First-principles data

amorphous In-Ga-Zn oxide (In:Ga:Zn = 2:1:3), In atom (bonded to 5 O; to 6 O without the defect; 2.21 Å from the defect) at an O vacancy (charge +2; the missing O was bonded to 3 In and 1 Ga; nearest metals In at 2.2 Å, In at 2.3 Å, In at 2.5 Å, Ga at 2.6 Å and Ga at 3.1 Å) by LAK on r²SCAN geometries (remark: such values missed their lab check, which had only other elements; a learned potential made the glass) -> quadrupole coupling C_Q of ¹¹⁵In 218 MHz
hexagonal La2O3 [P-3m1], Si on La's site next to interstitial O, charge -1, on the O site with 4 La at 2.37 to 2.45 Å, atom: O with 1 Si at 1.63 Å and 3 La at 2.49 to 2.62 Å, part of the defect by PBEsol ΔSCF on r²SCAN geometries (remark: such values missed their lab check) -> core-level O 1s binding-energy shift (relative to the mean over O's sites in the perfect crystal) 0.31 eV
In substituted at the W position in non-crystalline W4N, avg. over sites by r2SCAN (remark: a learned potential made the glass) -> Bader charge of In 0.09 e, Bader volume of In 16.4 Å³, magnetic moment of In 0 μB, distance from In to its nearest atom 2.54 Å
alpha-aluminum(III) oxide, Sn_Al defect, net spin moment: 0 μB for charge +1, 1 μB for charge 0 by DD-r²SCAN (remark: one charge is never the lowest (negative U); such values missed their lab check) -> emission width at 0 K (electron capture at charge +1) 0.75 eV, emission width at 0 K (hole capture at charge 0) 0.77 eV
uncovered Ge(100)-p(2×2) with buckled surface dimers, reaction H2O → OH* + H* (dissociative adsorption), in-plane supercell area 1.28 nm² by transition-state theory on HSE06-D3(BJ)//r²SCAN+rVV10 (remark: r2SCAN+rVV10 missed its lab check on barriers) -> log10 of the rate constant of crossing the barrier in s⁻¹ (from the adsorbed state, 300 °C) 4.9, log10 of the rate constant of crossing the barrier in s⁻¹ (from the adsorbed state, 400 °C) 5.9
outward diffusion of P at the Al/Sc-terminated Al3Sc(111) surface, 1.1 P atoms/nm², from its most stable site up to 2.15 Å deep to that on the surface by rev-vdW-DF2 + harmonic transition-state theory (remark: not checked against measurements; a host atom moved far off its site; metastable, as a structure with a displaced host atom lies over 1 eV lower; the saddle leads to a state with a displaced host atom) -> log10 of the rate constant in s⁻¹ (200 °C) 12.0, log10 of the rate constant in s⁻¹ (300 °C) 12.2, log10 of the rate constant in s⁻¹ (400 °C) 12.3
NiSi (nickel monosilicide) [Pnma], freestanding 1.28 nm thick membrane with (100) surface orientation, made, 20 atomic planes, both surfaces ending in Si 0.87 Å above the adjacent Ni plane as cut, ordered H overlayer adsorbed on the upper surface at a coverage of 5.4 atoms nm⁻² by PBEsol on rescaled r²SCAN geometries (remark: not checked against measurements) -> adsorption energy per H atom (against ½ H2, negative if bound, without zero-point energy) -0.67 eV
4H-carborundum, B_Si-Al_Si associate, 4H polytype, charge -1, spin 1/2, on the hexagonal site of Si and the quasi-cubic site of Si, about Cs symmetry, nucleus: Si with 4 C at 1.86 to 1.89 Å, 1.86 Å from the atom with the most spin by HSE06 -> net spin on the atom (in its Voronoi cell) 0.007 electrons, net s spin on the atom (in its PAW sphere) -0.003 electrons, net p spin on the atom (in its PAW sphere) -0.007 electrons, net d spin on the atom (in its PAW sphere) 0.010 electrons
an extra In atom in amorphous Zn2SiO4, mean over cells' lowest sites by PBEsol on r²SCAN geometries (remark: not checked against measurements; a learned potential made the glass; a charge between them is left out, as it didn't stay on the guest) -> transition level above valence band (+3/+1) 1.45 eV
Ti (titanium) [P63/mmc], ruthenium on a titanium site at an I2-type (0001) stacking fault by PBEsol on r²SCAN geometries (remark: not checked against measurements; a lower structure may be missing) -> segregation energy (on the site nearest the fault plane, negative if bound) 0.027 eV, segregation energy (on the lowest site near the fault, negative if bound) -0.170 eV
SiHCl3(ads) → SiHCl2(ads) + Cl(ads) on Si-terminated PtSi(011), axes b < a < c, at an Si precoverage of 15.8 nm⁻², slab cell with a surface area of 1.58 nm² by harmonic transition-state theory on rev-vdW-DF2 (remark: this method missed its lab check on clean surfaces' barriers; the surface itself rearranges; the layer rearranges into a lower form than its reference; the layer rearranges into a higher form than its reference, and a lower one may exist; the search may have missed a lower arrangement of the layer; the saddle is mainly another motion than the bond's breaking) -> log10 of the backward rate constant in s⁻¹ (300 °C, per site at unit coverages) -2.0
α-cristobalite SiO2(101) with 4.9 single silanols per nm², band of the Mo-C stretch of CH2 bonded to C and Mo (one mode per cell) at the reacting site after the step O-MoCl4* + BEt3 → O-MoEtCl3* + BEt2Cl (earlier: MoCl5 binds at O-H and loses Cl as HCl), 1.6 nm² cell by rev-vdW-DF2 (remark: such values missed their lab check in r2SCAN+rVV10; the product may have lower forms) -> harmonic wavenumber 501 cm-1